Task: estimate the r²SCAN result for trigonal Br4 Sb4 Se3 Te1 (space group P3m1) (remark: doubtful: it includes the strain energy of another functional's geometry).
Answer: mixing energy relative to SbTeBr and SbSeBr in the P3m1 structure 0.844 meV per atom